Calculated properties

| Formula | Symmetry | Case | Theory | Result | experiment |
|---|---|---|---|---|---|
| β-W | - | -1.5% biaxial strain in the (001) plane | r2SCAN | density 19.36 g/cm³; mean distance to the nearest neighbour 2.576 Å; shortest distance from W to its first shell of neighbours 2.488 Å; longest distance from W to its first shell of neighbours 3.095 Å; strain normal to the (001) plane 0.744 % | unstrained W (β-W (A15), Pm-3n): density = 19 g/cm³ (X-ray density from lattice constant) |
| BaCaSb | I4/mmm, tetragonal | - | PBEsol | volume 36 Å³/atom | - |
| arsenopyrite-type IrN2 | - | -0.75% uniaxial strain along [100] | r2SCAN | volume 9 Å³/atom | - |
| Ti3GaC | Cmcm, orthorhombic | -2.4% uniaxial strain along [001] | r2SCAN | density of states within about 0.2 eV of the Fermi level 0.618 states/eV per atom; energy relative to the unstrained cell 7.991 meV/atom; uniaxial stress, positive in tension -7.673 GPa | - |